Simulation summary

Formula	Space group	System	Functional	Work function [eV]
Au2 Ba1	P6/mmm	(10-11) surface	r2SCAN+rVV10	2.84
MAB phase Mo<sub>2</sub>AlB<sub>2</sub>	Cmmm	(1 3 0) surface	r2SCAN+rVV10	4.88
Pd1 Pt4 Si1	I4/mcm	(1 0 3) surface	r2SCAN	5.41
Er5 Pt3	P6<sub>3</sub>/mcm	(10-12) surface	r2SCAN	3.26
Ba2RhPt	P-3m1	(10-10) surface	r2SCAN	1.73
Ca1 Si2 Y1	Pmn2<sub>1</sub>	(0 1 0) surface	r2SCAN	2.20
Pd1 Pt2 Si1	I4/mcm	(1 0 1) surface	r2SCAN	5.27
half-Heusler YPdSb	F-43m	(100) surface	r2SCAN+rVV10	3.56
Pd2B	Pnnm	(010) surface	PBE	4.53
Ba1 Pt1 Sn3	I4mm	(1 0 0) surface	r2SCAN	3.73
Tm2AlSi2	Immm	(010) surface	r2SCAN	4.36
Ba3 Bi2 La1	Cmcm	(1 0 0) surface	PBE	1.76
Ir1 Pt1 Si1	Pnma	(3 0 1) surface	r2SCAN	5.08
RhIn2	Fddd	(111) surface	r2SCAN	4.21
AcTc4Si2	Cmmm	(010) surface, another cut	PBE	1.99
Pb2 Rh1	I4/mcm	(1 0 0) surface	r2SCAN+rVV10	3.95